We ran a mean-field microkinetic model on RPBE//rev-vdW-DF2 (worse than guessing on published processes) on Co grown on Co(0001) by thermal ALD from CoCp(CO)2 and CH₃CH(CH₃)OH (doses: 10 Pa for 2 s then 100 Pa for 10 s, with 5 s purges) (remark: this model missed its lab check; the model has no sink for the precursor's carbon, so any that stays limits growth; saturation is unsure, as dense layers rebuild the surface; no growth of Co, with solid C favoured; that may be false, as this functional puts deposition too far uphill; not yet steady) and found that its net growth per cycle (GPC) of Co at 400 °C is 0.020 atoms/nm².
We ran a mean-field microkinetic model on r²SCAN+rVV10//rev-vdW-DF2 (worse than guessing on published processes) on thermal ABC-type ALD of CoSi₂ (A = Co(CO)₃(NO), B = Si₂Cl₆, C = H₂) on Si-terminated CoSi₂(111) (doses: 10 Pa for 2 s then 100 Pa for 10 s then 100 Pa for 10 s, with 5 s purges) (remark: this model missed its lab check; the model has no sink for the precursor's carbon, so any that stays limits growth; saturation is unsure, as dense layers rebuild the surface; self-limited growth, off the film's composition, with solid Si3N4 favoured) and found that its net growth per cycle (GPC) of Co at 400 °C is 0.49 atoms/nm² and its net growth per cycle (GPC) of Si at 400 °C is 0.49 atoms/nm².